Computed values

[r²SCAN] SnGaSc₄N₂ (P6̄m2, hexagonal): density of states at the Fermi level with spin-orbit coupling = 0.43 per eV per atom
[r²SCAN] Ta2Mn3Sn (P63/mmc): density of states at the Fermi level with spin-orbit coupling = 0.55 per eV per atom